Simulation summary

Compound, Symmetry, Functional, Remark, Formation energy [eV per atom], experiment
GeWO₅, Amm2, DFT (r2SCAN), doubtful: it includes the strain energy of another functional's geometry, -1.8, -
LuScO₃, P3m1, DFT-PBE, -, -3.5, -
Li₂TaNbO₆, R3, DFT (LDA), doubtful: it includes the strain energy of another functional's geometry, -3.0, -
half-Heusler ZrCoSb, -, MACE-MPA-0 (machine-learned potential), -, -0.7, -
Al₃NPAs, P3m1, DFT (r2SCAN), -, -0.6, -
LiAuO₂, C2/c, PBE+D4, -, -0.9, -
HfN, P6₃mc, PET-OMAD-S (machine-learned potential), -, -1.5, "HfN (NaCl type, Fm-3m): formation enthalpy = -369.4 kJ/mol"
InGaAsN, I2₁2₁2₁, DFT-PBEsol, -, -0.1, -
InS, P63/mmc, rev-vdW-DF2, -, -0.6, InS (Pnnm): formation enthalpy = -33 kcal/mol (298 K)
ScInN2, P4/mmm, DFT (LDA), -, -1.1, -
Sc₂InN₃, P3̄m1, DFT (LDA), doubtful: it includes the strain energy of another functional's geometry, -1.6, -
BaCo₃Ru₄O₁₂, Im3̄, PBE+U, -, -1.5, -
Cu2CoSnS4, I-42m, DFT (LDA), doubtful, -0.4, -
HfZr₂TiO₈, P4̄m2, MACE-MPA-0+D3(BJ) (machine-learned potential), -, -3.5, -
WV₃As₄, P3̄m1, PET-MAD-S 1.6 (machine-learned potential), -, -0.4, -
Na4AgTl3, P-4m2, PET-OMAD-S (machine-learned potential), -, -0.1, -